Calculated properties

GGA-PBEsol gives LiFeAl2O6 in C2/m (remark: not the ground state) a volume per atom of 10.1 Å3/atom. TASK gives Gd substituting for W in scheelite-type BaWO4 in I41/a (1 in 4) a net spin magnetisation per cell of 4 μ_B and a highest spin moment of any atom of 6.730 μ_B. r2SCAN meta-GGA gives the (11-20) surface plane of LaSrTeSe in R3m (film thickness 4.4 Å) a calculated band-gap energy of 0.00 eV. rev-vdW-DF2 predicts that Mo4Se3Te5 in Pm has a calculated width of the largest electronic gap close to E_F of 0.731 eV and a calculated highest occupied to lowest unoccupied eigenvalue gap of 0.731 eV. r2SCAN meta-GGA predicts that the (11-20) surface plane of Ag2LaCa2Ge2 in R-3m (film thickness 6.8 Å) has a work function of 3.30 eV. DFT-LDA gives the (10-11) surface plane of Ag2Pt in P-3m1 (film thickness 6.9 Å) a calculated band-gap energy of 0.00 eV. HSE06 hybrid DFT gives the (010) surface plane of Zn2MgTe3 in Cc (film thickness 19.8 Å) a calculated band-gap energy of 2.66 eV. DFT-LDA predicts that a 2D sheet of Ta2BSe2 in R-3m (3 monolayers) has an electronic DOS in a window of about ±0.2 eV centered on the Fermi energy of 0.357 states/eV per atom. optPBE-vdW predicts that Na4FeO3 in Cc has a calculated width of the largest electronic gap close to E_F of 0.584 eV and a calculated highest occupied to lowest unoccupied eigenvalue gap of 0.584 eV. DFT-LDA gives the (001) surface of La4Zn2O in I4/mmm (7.3 Å film) (remark: doubtful: it includes the strain energy of another functional's geometry) a specific surface energy of 0.74 J/m². r2SCAN-L gives a neutral Y-site vacancy (site 2 of 2) in HfY2MgO6 in R3 (simulation box of 40 atoms) a net spin magnetisation per cell of 3 μ_B and a highest spin moment of any atom of 0.547 μ_B. HISS predicts that Rh at the Pt position (site 3 of 3) in a sheet of Pt3VS2Se6 (x_Rh = 11.1%) (remark: doubtful) has a calculated width of the largest electronic gap close to E_F of 0.914 eV and a calculated highest occupied to lowest unoccupied eigenvalue gap of 0.559 eV. GGA-PBEsol predicts that the (110) surface of Ti2Nb2In in C2/m (12.7 Å film) has an electronic DOS in a window of about ±0.2 eV centered on the Fermi energy of 1.287 states/eV per atom. r2SCAN meta-GGA gives In2BSb3 in I-4m2 a ΔH_f of 0.18 eV/atom. HSE06 hybrid DFT predicts that Bi substituting for Se (site 1 of 5) in Mg2Cd3Se5 in Cm (1 in 15) (remark: doubtful: a hybrid seldom loses a moment, so this one has probably kept a false state from its start) has a calculated width of the largest electronic gap close to E_F of 1.043 eV, a calculated highest occupied to lowest unoccupied eigenvalue gap of 0.000 eV, a net spin magnetisation per cell of 0.000 μ_B and a highest spin moment of any atom of 0.000 μ_B. HSE06 hybrid DFT predicts that a neutral Al-on-Si antisite (4-fold site) in Y2Ni4AlSi3 in P-4m2 (30-atom cell) has an electronic DOS in a window of about ±0.4 eV centered on the Fermi energy of 0.471 states/eV per atom. optPBE-vdW gives a neutral Sr-site vacancy (site 2 of 2) in VMoSr4O8 in Cmmm (relative to the pure elements, supercell of 28 atoms) (remark: doubtful: it includes the strain energy of another functional's geometry) a formation energy E_f of 3.85 eV. HSE06 hybrid DFT predicts that Sb at the Si position in SiBi3S6 in Cmc2_1 (site fraction 1/4) has a substitution energy E_sub of 0.29 eV. B3LYP predicts that Rb at the K position in β1-ThK2F6 (site fraction 1/12) has a calculated width of the largest electronic gap close to E_F of 9.094 eV and a calculated highest occupied to lowest unoccupied eigenvalue gap of 9.094 eV. HSE06 hybrid DFT gives the (11-20) surface of AuPd2InSn2 in P-3m1 (9.1 Å film) a work function of 4.63 eV. DFT-LDA gives Ru7CuAl6 in P4/mmm an electronic DOS in a window of about ±0.4 eV centered on the Fermi energy of 0.894 states/eV per atom. r2SCAN meta-GGA predicts that Ti2NiPd in Cmmm has an electronic DOS in a window of about ±0.4 eV centered on the Fermi energy of 1.201 states/eV per atom. r2SCAN meta-GGA gives Co3Re2CuSi3 in Amm2 a crystal density of 10.77 g/cm³, a nearest-neighbor distance averaged over all atoms of 2.289 Å, a lattice parameter a of 3.686 Å, a lattice parameter b of 10.23 Å, a unit-cell parameter c of 5.698 Å and a mean interatomic distance between rhenium and its 15 nearest neighbouring atoms of 2.746 Å. r2SCAN+rVV10 gives the (010) surface of Sr3As2 in Immm (11.9 Å film) a valence band maximum below the vacuum level of 3.14 eV.